Computed values

* NiAs-type PtSb (P63/mmc), (11-20) surface, 8.5 Å film: PBE average nearest-neighbor distance ⟨dNN⟩ 2.691 Å, vertical distance between the film's topmost and bottommost nuclei 6.397 Å, shortest interatomic distance 2.644 Å
* TaMo3N4 (P-3m1), (10-10) surface, 12.3 Å film: PBEsol average nearest-neighbor distance ⟨dNN⟩ 2.127 Å, vertical distance between the film's topmost and bottommost nuclei 11.27 Å, shortest interatomic distance 2.076 Å
* (100)-oriented tetragonal Br3 Cs1 Pb1 surface (I4/mcm), 12.5 Å film: PBE average nearest-neighbor distance ⟨dNN⟩ 3.095 Å, vertical distance between the film's topmost and bottommost nuclei 11.13 Å, shortest interatomic distance 2.823 Å
* (11-20)-oriented WC-type NbN surface (P-6m2), 8.8 Å film: PBEsol average nearest-neighbor distance ⟨dNN⟩ 2.141 Å, vertical distance between the film's topmost and bottommost nuclei 7.152 Å, shortest interatomic distance 2.043 Å
* (100)-oriented orthorhombic ordered Sn0.5Si0.5O2 surface (Pmn21), 7.5 Å film: PBE (remark: doubtful: the cell's symmetry or starting geometry may have kept it from a lower structure) average nearest-neighbor distance ⟨dNN⟩ 1.837 Å, vertical distance between the film's topmost and bottommost nuclei 6.758 Å, shortest interatomic distance 1.638 Å
* alpha-LiAlO2 (R-3m), (11-20) surface, 7.1 Å film: PBE average nearest-neighbor distance ⟨dNN⟩ 1.876 Å, vertical distance between the film's topmost and bottommost nuclei 5.652 Å, shortest interatomic distance 1.771 Å
* (100)-oriented orthorhombic Co2 Ni1 Si6 surface (Immm), 5.7 Å film: PBE average nearest-neighbor distance ⟨dNN⟩ 2.307 Å, vertical distance between the film's topmost and bottommost nuclei 3.830 Å, shortest interatomic distance 2.294 Å
* (11-20)-oriented rhombohedral Cu1 In1 S1 Se1 surface (R3m), 8.0 Å film: PBE average nearest-neighbor distance ⟨dNN⟩ 2.373 Å, vertical distance between the film's topmost and bottommost nuclei 6.462 Å, shortest interatomic distance 2.223 Å
* (001)-oriented rutile ZnF2 surface, 4.7 Å film: r2SCAN average nearest-neighbor distance ⟨dNN⟩ 1.882 Å, vertical distance between the film's topmost and bottommost nuclei 3.161 Å, shortest interatomic distance 1.859 Å
* C (Fmmm), sheet, 2 layers: r2SCAN+rVV10 average nearest-neighbor distance ⟨dNN⟩ 1.419 Å, vertical distance between the top and bottom atoms 3.381 Å, average spacing between adjacent layers 3.381 Å
* (010)-oriented monoclinic Ag2 In1 Sn1 surface (P21/m), 4.9 Å film: PBEsol average nearest-neighbor distance ⟨dNN⟩ 2.863 Å, vertical distance between the film's topmost and bottommost nuclei 2.890 Å, shortest interatomic distance 2.852 Å
* KNiS2 (C2/c), (001) surface, 10.2 Å film: PBE average nearest-neighbor distance ⟨dNN⟩ 2.378 Å, vertical distance between the film's topmost and bottommost nuclei 9.475 Å, shortest interatomic distance 2.053 Å
* trigonal Al1 B1 C1 O1 (P3m1), two-dimensional structure, 3 layers: rev-vdW-DF2 average nearest-neighbor distance ⟨dNN⟩ 1.712 Å, vertical distance between the top and bottom atoms 14.05 Å, average spacing between adjacent layers 5.626 Å
* hexagonal I1 Mo1 P1 (P63mc), two-dimensional structure, 2 layers: PBE+D3(BJ) average nearest-neighbor distance ⟨dNN⟩ 2.553 Å, vertical distance between the top and bottom atoms 9.709 Å, average spacing between adjacent layers 6.220 Å
* (110)-oriented rutile-type SiO2 surface, 11.9 Å film: PBEsol average nearest-neighbor distance ⟨dNN⟩ 1.731 Å, vertical distance between the film's topmost and bottommost nuclei 11.34 Å, shortest interatomic distance 1.672 Å
* (010)-oriented monoclinic Al4 Cu5 Ir1 surface (C2/m), 4.0 Å film: PBEsol average nearest-neighbor distance ⟨dNN⟩ 2.434 Å, vertical distance between the film's topmost and bottommost nuclei 2.267 Å, shortest interatomic distance 2.395 Å